Calculated properties

| Crystal | Space group | Case | Functional | Remark | Result |
|---|---|---|---|---|---|
| monoclinic TiTa2W4 intermetallic | C2/m | - | EAM (force field) | - | compression modulus 233 GPa |
| tetragonal Co2GaHf2InIr2 | P-4m2 | P-4m2 order with 33% unlike pairs | r2SCAN | - | average DOS within approximately ±0.4 eV of the Fermi level 0.578 states/eV per atom |
| TiW3S7Te | P3m1 | - | r²SCAN+D3(BJ) | - | compression modulus 57 GPa |
| tetragonal C2CrHf4N3 | I4mm | - | r2SCAN | not the ground state | magnetic moment 0.3 μ_B/atom |